DFT results

α-Al2O3 [R-3c], Ca(Al)-Ga(Al), charge 0, spin 1/2, about C1 symmetry, nucleus: O with 3 Al at 1.87 to 2.00 Å, with the most spin by DD-PBE0 on HSE06 geometries → isotropic ¹⁷O hyperfine coupling a -60.5 MHz, axial ¹⁷O hyperfine coupling b (A∥ = a + 2b) -95.2 MHz, quadrupole coupling eQVzz/h of ¹⁷O -9.91 MHz, net spin on the atom (in its Voronoi cell) 0.582 electrons
monoclinic HfO2 [P2_1/c], Ta(Hf)-H(i), charge +1, spin 1/2, about C1 symmetry, nucleus: O with 1 Ta at 2.15 Å and 3 Hf at 2.16 to 2.25 Å, 2.15 Å from the atom with the most spin by DD-PBE0 on HSE06 geometries (remark: this charge is never the stable one) → isotropic ¹⁷O hyperfine coupling a -1.14 MHz, axial ¹⁷O hyperfine coupling b (A∥ = a + 2b) -3.23 MHz, quadrupole coupling eQVzz/h of ¹⁷O 0.96 MHz, net spin on the atom (in its Voronoi cell) 0.029 electrons
monoclinic ZrO2 [P21/c], Cl on O's site next to Nb on Zr's site, charge 0, spin 1, on the O site with 3 Zr at a mean 2.09 Å, about C1 symmetry, nucleus: O with 3 Zr at 2.15 to 2.24 Å and 1 Nb at 2.24 Å, 2.24 Å from the atom with the most spin by DD-PBE0 on HSE06 geometries → isotropic ¹⁷O hyperfine coupling a 1.07 MHz, axial ¹⁷O hyperfine coupling b (A∥ = a + 2b) 1.16 MHz, quadrupole coupling eQVzz/h of ¹⁷O -1.37 MHz, net spin on the atom (in its Voronoi cell) 0.046 electrons